Simulation summary

When a Nb_Hf center in baddeleyite-type hafnium dioxide (charge 0, spin 1/2, about C1 symmetry, nucleus: Hf with 7 O at 2.04 to 2.24 Å, 3.41 Å from the atom with the most spin) is calculated with HSE06 hybrid DFT (remark: hardly checked against measurements for such a metal; the isotropic part lacks core polarization), the isotropic hyperfine coupling constant of ¹⁷⁷Hf is 20.7 MHz and the dipolar ¹⁷⁷Hf hyperfine coupling constant T (A∥ = a_iso + 2T) is 0.48 MHz.